niobium nitride (P6̄m2), Cd impurity, chemical potentials bounded by the elemental phases or spontaneous vacancy formation, competing compounds not considered by RPBE on r2SCAN geometries (remark: the same calculation in r2SCAN missed its lab check; a structure wasn't relaxed in its final electronic state) -> Q (V_Nb mechanism, equilibrium, Nb-rich, from the most stable site) 5.45 eV, activation energy for Nb-vacancy-mediated diffusion at equilibrium under N-rich conditions, referenced to the most stable site 3.54 eV